Calculated properties

- wurtzite-derived Mg2SbN3 in Cmc21, (100) surface, 5.1 Å film: HSE12 calculated electronic band gap 2.80 eV
- L12-ordered CoPt₃(111) surface, 8.8 Å film: HSE06 hybrid DFT WF 5.19 eV
- Mg₂Ir₃Zn₆(001) surface in C2/m, No. 12, 9.5 Å film: r²SCAN+SOC N(E) within ~0.2 eV of E_F 0.365 states/eV per atom
- Al₈PAs₃Sb₄ in Pm, No. 6, neutral Sb vacancy (site 4 of 4), 32-atom cell, from the pure elements: HSE06 hybrid DFT (remark: doubtful: it includes the strain energy of another functional's geometry) formation energy E_f 3.41 eV
- Rb₅Co₂O₄ in P-1, No. 2, Ir on the Co site (3-fold site), 1 in 8: r2SCAN meta-GGA (remark: doubtful) substitution energy E_sub 1.73 eV
- LaAgCu in C2/m, No. 12: DFT (PBEsol) θ_D from elastic constants 175.5 K
- tetrataenite (FeNi), (110) surface plane, 3.5 Å film: WC magnetization M 1.82 μB per atom
- Ta₂W₉Mo, (10-10) thin film, about 8 Å thick ({211} on the underlying cubic axes), with Co for the outermost W: HSE12s N(E) within ~0.2 eV of E_F 0.442 states/eV per atom, spin polarisation near the Fermi level 4.72 %, largest local spin magnetic moment μ_spin 2.453 μ_B
- ZnSnBi₂(110) surface in I-42d, No. 122, 4.6 Å film: DFT-LDA conduction band minimum below the vacuum level 4.34 eV
- Co₅Al₃Ga₃ in Imm2, No. 44: MACE-MPA-0 (machine-learned potential) transverse acoustic velocity v_T in polycrystalline form 3.527 km s⁻¹, θ_D from elastic constants 503.1 K
- Ti₅VAu₂ in P-4m2, No. 115: vdW-DF-C09 N(E) within ~0.4 eV of E_F 0.997 states/eV per atom
- RbSnCl₂I(110) surface in P-1, No. 2, 4.6 Å film: DFT (PBEsol) valence band maximum below the vacuum level 6.09 eV
- YTaN2O in Pmc21, (010) surface, 10.9 Å film: DFT (PBEsol) valence band maximum below the vacuum level 5.02 eV
- La3ScO6 in R3: MACE-MPA-0 (machine-learned potential) mean atomic volume 16.0 A^3/atom
- Zr2TaVNb12 in Imm2: r²SCAN+SOC N(E) within ~0.4 eV of E_F 1.401 states/eV per atom
- PtAu in P63/mmc: r2SCAN meta-GGA calculated electronic band gap 0.00 eV [observed: Au0.5Pt0.5 (alloy): band gap = 0 eV (metallic, no gap)]
- Ti₃MoRu₂(110) surface in P4/mmm, No. 123, 8.7 Å film: PET-OMat-S (machine-learned potential) specific surface energy 2.40 J m⁻²
- La₂NiAgZn in P2₁/m, No. 11: mBEEF (remark: doubtful: it includes the strain energy of another functional's geometry) enthalpy of formation -0.39 eV/atom
- Cu₂In₂Se₃S in C2, No. 5: PBE0-1/3 mean atomic volume 23.8 A^3/atom
- Ti₄Mn₃Rh in Pmmm, No. 47: DFT (PBEsol) N(E) within ~0.4 eV of E_F 0.859 states/eV per atom, spin polarisation near the Fermi level -23.63 %, largest local spin magnetic moment μ_spin 0.513 μ_B
- L21 ScNi₂Ga: r²SCAN+rVV10 N(E) within ~0.2 eV of E_F 0.581 states/eV per atom, Fermi-surface average of v_F 4.853 10⁵ m/s
- VB in P2₁/m, No. 11: DFT (PBEsol) N(E) within ~0.4 eV of E_F 0.331 states/eV per atom
- CuPbF₆ in P-1, No. 2, neutral Pb-on-Cu antisite, 32-atom cell: PBEsol+DMFT largest screened d-shell local moment in the paramagnetic phase 0.955 μ_B, largest instantaneous d-electron local moment 0.987 μ_B
- Sc6NiGa2 in P-62m, neutral Ni-on-Sc antisite (13-fold site), 27-atom cell, from the pure elements: HSE06 hybrid DFT (remark: doubtful: it includes the strain energy of another functional's geometry) formation energy E_f 0.80 eV
- MoP2 in Cmc21: r²SCAN+SOC N(E) within ~0.4 eV of E_F 0.165 states/eV per atom
- K₂Na₃AuO₄ in C2/m, No. 12, neutral Na vacancy (site 1 of 2), 30-atom cell, from the pure elements: vdW-DF2 (remark: doubtful: it includes the strain energy of another functional's geometry) formation energy E_f 3.22 eV
- Nb₃VMo₂Al₂ in C2, No. 5: r2SCAN meta-GGA average distance from V to its 14 nearest neighbors 2.931 angstrom, average distance from Nb to its 14 nearest neighbors 2.935 angstrom
- Mo₃S₃I in R-3, No. 148, neutral Mo vacancy, 28-atom cell, from the pure elements: r2SCAN meta-GGA formation energy E_f 2.27 eV
- In₂SiS₂Se in P-1, No. 2: rVV10 electron band mass 0.40 m₀
- Sr₂CdSb₂(100) surface in Cmc2₁, No. 36, 4.7 Å film: HSE06 hybrid DFT conduction band minimum below the vacuum level 3.19 eV
- W₃GeSi₅ in Fmm2, No. 42, Nb on the W site (next to 3 Ge and 7 Si), 8.33% Nb: rVV10 N(E) within ~0.4 eV of E_F 0.189 states/eV per atom
- HfTi₂Pt₂NiAl₃ in Amm2, No. 38: r2SCAN meta-GGA crystallographic density D_x 9.442 g/cc, average nearest-neighbor distance ⟨d_NN⟩ 2.559 angstrom, unit-cell parameter a 3.357 angstrom, lattice parameter b 12.11 angstrom, unit-cell edge length c 6.956 angstrom, average distance from Hf to its 11 nearest neighbors 2.878 angstrom